Calculated properties

Formula; Symmetry; Case; Theory; Remark; Work function [eV]
Al₃Ag₄(112̄0); #166; film 4.3 angstroms in thickness; r2SCAN; -; 4.33
In₃Ag(112̄0); #187; film 9.7 angstroms in thickness; SCAN+rVV10; doubtful: the cells may differ in a second way, such as a distortion that only some of them made, so their differences needn't come from the stated change; 4.11
In₂NiCa; -; (001) slab, ~8 Å thick; HSE06; -; 3.84
Nb₃TaC₂N₂(112̄0); #187; film 7.5 angstroms in thickness; r2SCAN; -; 4.12
Ga₂Ni₂Sr(0 0 1); #70; film 9.4 angstroms in thickness; r²SCAN+rVV10; -; 3.60
La₂NBi; -; (100) slab, about 7 Å thick, with yttrium in place of the outermost lanthanum; PBEsol; -; 3.13
MoCrCN(112̄0); #156; film 5.6 angstroms in thickness; HSE06; -; 4.22
Ga₂Ag₃Au₈(1 1 0); #65; film 7.0 angstroms in thickness; HSE06; doubtful; 4.61
ordered WSi₁.₅Ge₀.₅(0 1 0); #38; film 4.6 angstroms in thickness; optB88-vdW; -; 4.71
RuMoNb₃(1 1 0); #63; film 8.7 angstroms in thickness; vdW-DF-cx; -; 3.58
InCuMg₄(0 0 1); #15; film 9.9 angstroms in thickness; GAM; -; 3.46
InPdBa(101̄0); #189; film 20.1 angstroms in thickness; PBEsol; -; 2.25
BiRhCa(1 0 0); #62; film 14.6 angstroms in thickness; BEEF-vdW; -; 4.15
β-Cu₄Ti(0 0 1); -; film 6.4 angstroms in thickness; PBEsol; -; 4.87
AlCu₂Ca(112̄0); #160; film 8.3 angstroms in thickness; rev-vdW-DF2; -; 3.90
NiPdCo₃(112̄0); #160; film 8.9 angstroms in thickness; HSE06; doubtful: the run may have ended in a false, metastable or unconverged electronic or spin state; 4.36